First-principles data

When a Te–S defect pair (TeSi–SSi) in silicon (charge +1, spin 1/2, about Cs symmetry, nucleus: Si with 4 Si at 2.35 to 2.37 Å, 3.75 Å from the atom with the most spin, mean of 2 alike) is calculated with r2SCAN on HSE06 geometries (remark: probably depends on the cell's size; sensitive to the k-mesh; the isotropic part lacks core polarization), the ²⁹Si Fermi contact term is -17.3 MHz and the ²⁹Si dipolar hyperfine coupling T (A∥ = a_iso + 2T) is -0.88 MHz.

We ran r2SCAN on the recoil ejection of Al from the surface of initially clean Al(111) with 3.6 O atoms added per nm² (Al kicked along the outward surface normal, bonded to the surface by 6 Al-Al and 2 Al-O bonds, 0.61 Å beneath the topmost atom, 0.83 nm² supercell, T = 0 K) and found that its pre-kick average length of its Al-Al surface bonds is 2.84 Å, its ⟨d(Al-O)⟩ to the surface before the kick is 1.82 Å, its initial Bader charge of the Al recoil atom is 1.35 e, its average net atomic charge (Bader) per Al atom bonded to it before the recoil is applied is 0.20 e and its average net atomic charge (Bader) per O atom bonded to it before the recoil is applied is -1.74 e.

When a Fe-on-N substitution (FeN) in dimolybdenum nitride (space group I4_1/amd) is calculated with r2SCAN (remark: not checked against measurements; the host's order may not be its lowest; the perfect host can distort, which makes this less sure; the ideal crystal is unstable in this method), the E_sol(Fe) vs. bulk Fe and N2 is 4.83 eV.

When NH4⁺-assisted cleavage by F⁻ of the Si–N bond in a Si(CH2SiH3)(OH)2-NHSiH3 cluster representing SiCN in water (3 more waters included explicitly, 1 mol dm⁻³ etchant with its components already associated, proceeds associatively) is calculated with ωB97M-V/C-PCM//B3LYP-D4 (remark: this method missed its lab check; the change with temperature is unreliable; ωB97M-V's Si-N barriers are far below those from measured etch rates), the base-10 logarithm of the per-bond Eyring rate in s⁻¹ at 80 °C and a pre-associated etchant concentration of 1 mol L⁻¹ is 3.0.

We ran rev-vdW-DF2 on SiHI2 adsorbed on Si-terminated IrSi(011) (axes b < a < c) precovered with 19.1 Ir per nm² (1.57 nm² cell) (remark: the surface itself rearranges; an adsorbed state may be short-lived) and found that its net QTAIM charge on the adsorbate is 0.74 e, its Δφ on adsorption is -0.62 eV and its largest harmonic frequency of the adsorbed species is 2091 cm^-1.

We ran HSE06 on interstitial O atom in the vicinity of the a-HfO2/a-InGaZn4O7 interface (1.6 Å from interface 2 on the amorphous HfO2 side, 1 O neighbours at q = +2, 1 Hf, 1 In and 2 Zn neighbours at q = -2) (remark: one site in one model; its depth differs with its charge; this method missed its lab check) and found that its Fermi contact coupling of 17O at the atom carrying the most spin, charge state +2 is -42.8 MHz.

When Si diffusion along the Σ13 (431)[-111] symmetric tilt grain boundary in bcc W is calculated with RPBE (remark: the same calculation in r2SCAN missed its lab check), the migration barrier of the Si_W–V_W complex in the [-111] direction is 1.69 eV, the migration barrier of the Si_W–V_W complex in the [2-57] direction is 2.02 eV, the Si interstitial/interstitialcy migration energy, [-111] direction is 0.81 eV and the Si interstitial/interstitialcy migration energy, [2-57] direction is 3.31 eV.

When the reaction GaMe3 → GaMe2* + Me* (dissociative adsorption) on clean, OH-free siloxane surface of α-quartz SiO2(0001) (computational cell spanning 1.44 nm^2) is calculated with r2SCAN+rVV10, the change in outward dipole moment per cell from the initial surface to the transition state is 0.66 e Å.

We ran harmonic transition-state theory on rev-vdW-DF2 on the reaction Si3H8* → SiH3SiHSiH3* + H* on Si-terminated C54-TiSi2(111) precovered with 3.9 (Cp) per nm² (periodic surface cell of 1.82 square nanometres) (remark: this method missed its lab check on clean surfaces' barriers; it may split as it lands; the layer has a lower arrangement that the search missed; the surface itself rearranges; the layer rearranges into a higher form than its reference, and a lower one may exist; the barrier may be too low, as DFT didn't follow the whole path) and found that its log10 k_fwd (s⁻¹) at 200 °C is -10.3, its log10 k_fwd (s⁻¹) at 300 °C is -6.5 and its log10 k_fwd (s⁻¹) at 400 °C is -3.9.

We ran binary-encounter-Bethe (BEB) theory on G0W0 levels//ωB97X-D3(BJ) on gaseous Rh(acac)(C4H6) (name: (acetylacetonato)(butadiene)rhodium) (remark: not checked against measurements) and found that its electron collisional ionisation rate coefficient in a Maxwellian plasma with kT_e = 2 eV is 1.6e-15 m³/s, its electron collisional ionisation rate coefficient in a Maxwellian plasma with kT_e = 3 eV is 1e-14 m³/s, its electron collisional ionisation rate coefficient in a Maxwellian plasma with kT_e = 5 eV is 5.4e-14 m³/s and its electron collisional ionisation rate coefficient in a Maxwellian plasma with kT_e = 10 eV is 2.5e-13 m³/s.

We ran r2SCAN on HSE06 geometries on Pd at a substitutional site (PdC) in cubic diamond (carbon) (charge -2, spin 1, about C3v symmetry, nucleus: C with 4 C at 1.54 to 1.56 Å, 2.97 Å from the atom with the most spin, mean of 3 alike) (remark: in a test radical the isotropic part was over 25% off the all-electron value) and found that its isotropic ¹³C hyperfine coupling constant is 6.00 MHz and its dipolar part of the ¹³C hyperfine interaction, (A∥ − A_iso)/2 is -0.49 MHz.

When O-vacancy defect near the interface of an amorphous ZrO2 film on amorphous Al2O3 (layer: amorphous Al2O3, distance from interface 1: 1.9 Å, bonded atoms: 3 Al) is calculated with TASK (remark: one site in one model; includes a wider rearrangement of the stack; not converged with the cell's size; a lower structure may be missing; the same calculation in HSE06 missed its lab check), the (+2/0) charge transition level above the VBM of amorphous ZrO2 is 4.03 eV.